First-principles data

According to LDA, Ruddlesden-Popper Sr2TiO4 ((001) film at +2% biaxial strain, space group I4/mmm, the ideal Ruddlesden-Popper cell's axes a ≤ b, single domain at 0 K and fixed strain) (remark: the same calculation in r2SCAN+rVV10 missed its lab check; functionals disagree on whether it's polar) has an out-of-plane dielectric constant between fields of ±1 MV/cm of 16.8, an out-of-plane induced polarization at 1 MV/cm of 1.40 μC cm⁻² and an out-of-plane energy storage density at 1 MV/cm of 0.70 J/cm³.